First-principles data

We ran r²SCAN+rVV10 on Cl$_7$Cs$_4$Pu (C2/m, no. 12) and found that its splitting between the top valence band and the next same-spin band is 0.18 eV and its magnitude of the VBM offset between spin channels is 1.76 eV.

We ran DFT (r2SCAN) on AcGaNpO$_6$ (P312, no. 149) and found that its μ_0M_s is 0.087 T.

When C$_7$H$_{14}$CuN$_4$S$_2$ (P2$_1$, no. 4) is calculated with r²SCAN+rVV10, the ⟨q$_{Bader}$⟩(Cu) is 1.11 e, the ⟨q$_{Bader}$⟩(C) is 0.32 e, the ⟨q$_{Bader}$⟩(N) is -1.25 e, the ⟨q$_{Bader}$⟩(H) is 0.10 e and the ⟨q$_{Bader}$⟩(S) is 0.17 e.

When Ga$_6$Sr (P4/mmm, no. 123) is calculated with DFT (r2SCAN), the interband ε$_2$ at 0.5 eV is 24, the interband ε$_2$ at 0.75 eV is 23, the interband ε$_2$ at 1 eV is 21, the interband ε$_2$ at 1.25 eV is 30, the interband ε$_2$ at 1.5 eV is 38 and the interband ε$_2$ at 2 eV is 30.